First-principles data

PET-OMAD-S (machine-learned potential) gives Zr2HfC2N (P-3m1) an elastic stiffness constant C44 of 178.7 GPa, a Hill-averaged Poisson ratio of 0.222, a polycrystalline P-wave velocity of 6.977 km/s, a shear sound speed (polycrystalline) of 4.169 km/s and a θD^el of 595.8 K. PET-OMat-S (machine-learned potential) predicts that SrMnCoP2 (I-4m2) has an elastic stiffness constant C44 of 42.90 GPa, a Hill-averaged Poisson ratio of 0.231, a polycrystalline P-wave velocity of 5.164 km/s, a shear sound speed (polycrystalline) of 3.055 km/s and a θD^el of 393.0 K. GGA-PBEsol predicts that WMnNiAl (F-43m) has an elastic stiffness constant C44 of 120.0 GPa and a Hill-averaged Poisson ratio of 0.402. PET-OMAD-S+D3(BJ) (machine-learned potential) gives In2SSe2 (R-3m) an elastic stiffness constant C44 of 18.41 GPa and a Hill-averaged Poisson ratio of 0.286. SevenNet-0 (machine-learned potential) predicts that NiPtSn2 (P-3m1) has an elastic stiffness constant C44 of 38.67 GPa, a Hill-averaged Poisson ratio of 0.415, a polycrystalline P-wave velocity of 3.706 km/s, a shear sound speed (polycrystalline) of 1.415 km/s and a θD^el of 177.8 K. HSE predicts that ScPdSn (F-43m) has an elastic stiffness constant C44 of 31.66 GPa, a Hill-averaged Poisson ratio of 0.350, a polycrystalline P-wave velocity of 4.617 km/s, a shear sound speed (polycrystalline) of 2.218 km/s and a θD^el of 266.9 K. HSE predicts that Ni3In2Bi (P-6m2) has an elastic stiffness constant C44 of 44.09 GPa, a Hill-averaged Poisson ratio of 0.312, a polycrystalline P-wave velocity of 4.243 km/s, a shear sound speed (polycrystalline) of 2.217 km/s and a θD^el of 283.5 K. MACE-MPA-0 (machine-learned potential) predicts that VZrCN (P4/nmm) has an elastic stiffness constant C44 of 90.03 GPa, a Hill-averaged Poisson ratio of 0.294, a polycrystalline P-wave velocity of 8.187 km/s, a shear sound speed (polycrystalline) of 4.424 km/s and a θD^el of 661.7 K. DFT-LDA gives Cu2C (Fm-3m) an elastic stiffness constant C44 of 51.97 GPa, a Hill-averaged Poisson ratio of 0.345, a polycrystalline P-wave velocity of 6.356 km/s, a shear sound speed (polycrystalline) of 3.089 km/s and a θD^el of 484.4 K. GGA-PBEsol predicts that MgBePH (P3m1) has an elastic stiffness constant C44 of 42.69 GPa, a Hill-averaged Poisson ratio of 0.234, a polycrystalline P-wave velocity of 7.686 km/s, a shear sound speed (polycrystalline) of 4.529 km/s and a θD^el of 656.8 K. SevenNet-l3i5 (machine-learned potential) gives BaScSn (P4/nmm) (remark: doubtful: it relaxed to a cell whose proportions differ from the given one's by over 8%) an elastic stiffness constant C44 of 13.86 GPa, a Hill-averaged Poisson ratio of 0.291, a polycrystalline P-wave velocity of 2.962 km/s, a shear sound speed (polycrystalline) of 1.608 km/s and a θD^el of 163.6 K. SevenNet-l3i5 (machine-learned potential) predicts that FeZnSn2O6 (R3) has an elastic stiffness constant C44 of 14.83 GPa, a Hill-averaged Poisson ratio of 0.401, a polycrystalline P-wave velocity of 5.139 km/s, a shear sound speed (polycrystalline) of 2.089 km/s and a θD^el of 307.2 K. SevenNet-0 (machine-learned potential) predicts that ordered ZnS0.8Te0.2 (I-4m2) has an elastic stiffness constant C44 of 30.28 GPa, a Hill-averaged Poisson ratio of 0.335, a polycrystalline P-wave velocity of 4.669 km/s, a shear sound speed (polycrystalline) of 2.325 km/s and a θD^el of 277.4 K. MACE-MPA-0 (machine-learned potential) predicts that Ti3VC2Ge2 (P3m1) has an elastic stiffness constant C44 of 112.6 GPa, a Hill-averaged Poisson ratio of 0.246, a polycrystalline P-wave velocity of 7.284 km/s, a shear sound speed (polycrystalline) of 4.230 km/s and a θD^el of 594.3 K. GGA-PBEsol gives PtZnSi (F-43m) an elastic stiffness constant C44 of 16.86 GPa, a direction-averaged Drude plasma frequency of 8.203 eV, an orientation-averaged ρλ product of 7.765 10⁻¹⁶ Ω m², a Hill-averaged Poisson ratio of 0.458, a polycrystalline P-wave velocity of 4.152 km/s and a shear sound speed (polycrystalline) of 1.160 km/s. SevenNet-0 (machine-learned potential) gives KSrNb2O6 (P4/mmm) an elastic stiffness constant C44 of 65.91 GPa, a Hill-averaged Poisson ratio of 0.288, a polycrystalline P-wave velocity of 7.470 km/s, a shear sound speed (polycrystalline) of 4.074 km/s and a θD^el of 568.4 K.